[GGA-PBEsol] Hf3TiNb2CoSb2 (space group Amm2): mean atomic volume = 18.7 Å^3/atom
[AM05] MnMo5Ru2C4N4 (space group P-3m1), pair in the far arrangement: electronic DOS in a window of about ±0.4 eV centered on the Fermi energy = 0.589 states/eV per atom
[r²SCAN] ordered InP0.5As0.5 (space group Pmc21), (010) surface, 21.9 Å thick film: electron affinity = 4.31 eV
[GGA-PBEsol] YLuCl5F (space group I4mm): mean atomic volume = 31.4 Å^3/atom
[r²SCAN] ScPtZn (space group Cmcm), neutral B in an interstitial position, 36-atom supercell, elemental reference states: E_f = 1.53 eV
[r²SCAN] CuGa3AsPTe2 (space group I212121): m_h* (harmonic average over directions) = 0.166 m₀, excess enthalpy over a mechanical mixture of P-4m2 CuGa3As2Te2 and P-4m2 CuGa3P2Te2 = 0.551 meV/atom
[GGA-PBEsol] Ba2Cd2SeS3O16 (space group P1): enthalpy of formation = -1.77 eV per atom
[HSE] magnesium orthogermanate (space group P-3m1): enthalpy of formation = -2.35 eV per atom
[GGA-PBEsol] Ba4Sb3 (space group I-43d), neutral Sb interstitial, 28-atom cell, Ba-rich: E_f = 2.37 eV
[HISS] La2AgF8 (space group C2/m), (010) surface, 5.6 Å thick film: WF = 6.36 eV
[HSE06+D3(BJ)] tetraarsenic triselenide (space group R-3m), Te substitutional on As (3-fold site), 1-in-16 replacement: calculated occupied-unoccupied gap = 0.000 eV
[EV93] Sr6SeTe5 (space group C2/m): calculated band-gap energy = 2.21 eV
[rSCAN] PdIn2 (space group I4/mcm), neutral In-on-Pd antisite, 24-atom cell, Pd-rich growth conditions (remark: doubtful: it includes the strain energy of another functional's geometry): E_f = 2.46 eV
[LDA] kesterite Cu2ZnGeTe4, Ir substitutional on Cu (site 2 of 2), 1-in-8 replacement (remark: doubtful: it includes the strain energy of another functional's geometry): ΔE_sub = 1.38 eV
[LDA] RbSr2O6I (space group R-3), Br substitutional on I, 1-in-4 replacement (remark: doubtful: it includes the strain energy of another functional's geometry): ΔE_sub = 2.91 eV
[HSE] MoGeSi (space group P4/nmm), (100) surface, 5.1 Å thick film: calculated band-gap energy = 0.00 eV